Computed values

compound & case & functional & remark & result \\
\hline
amorphous hydrogenated silicon carbonitride (a-SiCN:H) containing 39 at.% hydrogen (Si$_{36}$N$_{22}$C$_{28}$H$_{54}$ model) & reaction Si-N + CH3OH → Si-OCH3 + H-N of one molecule with one Si-N bond, at one 1.77 Å bond picked for a low transition state, with the attacked Si bonded to 2 N and 2 C, and the leaving N to 1 H and 2 Si at angles of 116° and 118° to the bond, with the molecule beside it, before it reacts & r2SCAN+rVV10 & the glass is a bond-switching model & Bader charge on the attacked Si atom 2.87 e; net Bader charge on the departing N -1.91 e; Bader charge on the O atom of the molecule -1.19 e; Bader charge on the transferred H atom 0.62 e \\
solid Al3(OMe)3Cl6 & molecular solid, space group: P21/c, formula units per primitive cell: 4 & r2SCAN-D4//rev-vdW-DF2 & the same calculation in rev-vdW-DF2 missed its lab check on differences between like compounds; melting and decomposition are ignored; this method overstates metal-organics' vapor pressures, on average over tenfold & log10 of the vapor pressure in Pa at 25 °C -1.2; log10 of the vapor pressure in Pa at 75 °C 1.5; log10 of the vapor pressure in Pa at 125 °C 3.4; log10 of the vapor pressure in Pa at 175 °C 4.9; solid–vapour equilibrium temperature at 1 Torr 364 K \\
a-Si$_2$N$_2$O (NH$_2$: 1.7 nm⁻², OH: 3.4 nm⁻², NH: 3.4 nm⁻²) & reaction NH2* + BuSH → SBu* + NH3 (BuSH = butanethiol), simulation cell cross-section 1.18 nm² & ωB97M-V//r2SCAN+rVV10 & r2SCAN+rVV10 missed its lab check on barriers; its edge-sharing tetrahedra may be unusually reactive; one patch of a glass that a learned potential made; the slab has a lower form & activation energy from the adsorbed state 1.12 eV; transition-state level, with the zero of energy at the separated reactants 0.39 eV \\
substitutional hydrogen on an oxygen site, H_O, in amorphous indium gallium zinc oxide (In:Ga:Zn = 5:1:6) & two H–In bonds (1.80 Å, 2.22 Å), first O neighbour of H at 2.63 Å, defect in the 0 charge state & r2SCAN meta-GGA & a learned potential made the glass & net Bader charge of H -0.42 e \\
amorphous Ga2O3 & O atom (bonded to 3 Ga; 3.30 Å from the defect) at an O vacancy (charge +2; the missing O was bonded to 3 Ga; nearest metals Ga at 1.9 Å, Ga at 2.0 Å, Ga at 2.1 Å, Ga at 2.7 Å and Ga at 2.9 Å) & HSE06 on r2SCAN geometries & such values missed their lab check; a learned potential made the glass & ¹⁷O quadrupolar coupling constant C_Q 6.31 MHz \\
hydroxylated (101) surface of α-cristobalite SiO$_2$, 4.9 OH nm⁻², all single silanols & reaction O-Hf(NEt2)3* → O-HfH(NEt2)2* + EtN=CHMe (β-hydride elimination; following O-H* + Hf(NEt2)4 → O-Hf(NEt2)3* + HNEt2; the grafted Hf is bonded to one O and one OH of the surface), periodic surface cell, 1.63 nm² & rev-vdW-DF2//r2SCAN+rVV10 & not checked against measurements; other bonds change too & reaction energy ΔE before by-product desorption, products adsorbed 1.64 eV \\
amorphous indium zinc oxide with an atomic In:Zn ratio of 5:1 & 102 O atoms, defect-free, melt-quenched sample 1 & r2SCAN with semicore states & such values missed their lab check; a learned potential made the glass & ¹⁷O C_Q magnitude averaged over all sites 3.02 MHz; magnitude of the ¹⁷O quadrupole coupling constant C_Q averaged over the 26 atoms with 3 metal nearest neighbors 4.84 MHz; magnitude of the ¹⁷O quadrupole coupling constant C_Q averaged over the 71 atoms with 4 metal nearest neighbors 2.45 MHz; magnitude of the ¹⁷O quadrupole coupling constant C_Q averaged over the 5 atoms with 5 metal nearest neighbors 1.61 MHz \\
COOH adsorbate on Ir(211) & - & rev-vdW-DF2 & - & closest O(ads)–Ir(surf) contact 2.12 Å; closest C(ads)–Ir(surf) contact 1.98 Å; r$_{max}$(O–C), adsorbate-internal bonds 1.33 Å; d_O–H of the adsorbed species 0.98 Å \\
amorphous InGaZnO4 (cooled at 3 K/ps) & O atom (bonded to 2 In, 1 Ga and 1 Zn; 2.53 Å from the defect) at an O vacancy (charge 0; the missing O was bonded to 1 In, 1 Ga and 2 Zn; nearest metals In at 1.5 Å, Ga at 1.8 Å, Zn at 2.2 Å, Zn at 2.7 Å and Ga at 3.5 Å) & LAK on r2SCAN geometries & such values missed their lab check; a learned potential made the glass; includes a lasting rearrangement of the glass & ¹⁷O quadrupolar coupling constant C_Q -2.57 MHz \\
the gas-phase ion-pair formation e⁻ + Si(allyl)F3 → Si(allyl)F2⁺ + F⁻ + e⁻ & - & ωB97M-V//ωB97X-D3(BJ) & not checked against measurements & thermochemical threshold at 0 K 10.75 eV \\
clean Mo(110) & reaction MoO2Cl2 → MoOCl2* + O* at a full inhibitor layer of methanesulfonic acid (bound by MeSO3H → CH3SO3* + ½ H2; 5.9 per nm²), simulation cell cross-section 1.54 nm² & r2SCAN+rVV10 & an inhibitor lifts off the surface, over an unknown barrier; includes a rearrangement of the surface; the inhibitors move aside, over an unknown barrier & min of the two reacting Mo-O distances at the TS 3.13 Å; longer forming-or-breaking Mo-O distance at the TS 3.23 Å \\
unsupported (001) nanosheet comprising 4 cationic layers of m-HfO$_2$ (P21/c) & H$_2$O coverage of 2 per 26 Å² on each side & r2SCAN+rVV10 & not checked against measurements & CN_eff (cation layer 1 from the surface, two-face average) 6.7; CN_eff (cation layer 2 from the surface, two-face average) 6.7 \\
the gas-phase reaction SbMe2(OMe) → SbMe2 + OMe & - & r2SCAN-D4//PBE0-D3(BJ) & not checked against measurements & reaction enthalpy for bond cleavage at 298 K 269.5 kJ mol⁻¹ \\
the gas-phase reaction FeCp(SiH3)(CO)2 → FeCp(SiH3)(CO) + CO & - & a collision-limit estimate on ωB97M(2)//PBE0-D3(BJ) & not checked against measurements; far from the other functionals; a ground state's spin is unsure & maximum possible log10 k∞ at 200 °C, k∞ in s⁻¹ -19.2; maximum possible log10 k∞ at 300 °C, k∞ in s⁻¹ -12.4; maximum possible log10 k∞ at 400 °C, k∞ in s⁻¹ -7.7 \\
the reaction H2* + Br* → HBr* + H* on Al-terminated γ-TiAl(110) & - & harmonic transition-state theory on rev-vdW-DF2 & this method missed its lab check on barriers; only an estimate, as no saddle converged & log10 k$_{fwd}$ (s⁻¹ per site, unit coverages) at 200 °C -5.1; log10 k$_{fwd}$ (s⁻¹ per site, unit coverages) at 300 °C -2.3; log10 k$_{fwd}$ (s⁻¹ per site, unit coverages) at 400 °C -0.4; log10 of the reverse rate constant in s⁻¹ at 300 °C, per site at unit coverages 5.4 \\
hydrogenated a-SiC containing 42 atom % H (Si$_{40}$C$_{44}$H$_{60}$ supercell) & reaction Si-CH3 + HCl → Si-Cl + CH4 of one molecule with one Si-CH3 bond, at one 1.89 Å bond picked as typical, with the attacked Si bonded to 3 C and 1 Si, and the leaving C to 3 H and 1 Si at angles of 107°, 107° and 119° to the bond & rev-vdW-DF2 on r2SCAN+rVV10 geometries & barely checked against measurements; the glass is a bond-switching model; probably about 0.2 eV too low, to judge by coupled cluster on molecules; the highest of 2 saddles & transition-state energy relative to the gas-phase molecule and pristine glass 1.49 eV; E$_a$ (from the molecule's lowest state next to the bond) 2.02 eV \\